First-principles data

atomic I adsorbed on Si-terminated C54-TiSi2(111) precovered with 1.7 C6H6 per nm², A = 1.82 nm²
functional: RPBE//rev-vdW-DF2
remark: the same calculation in rev-vdW-DF2 missed its lab check on clean surfaces
adsorption energy (negative values indicate binding): -1.94 eV

the reaction N2H4* → NH2NH* + H* on Ru(10-15) precovered with 8.9 NH per nm², 1.35 nm² cell
functional: RPBE//rev-vdW-DF2
remark: not checked against measurements
energy change of the surface reaction, each species adsorbed on its own: 0.40 eV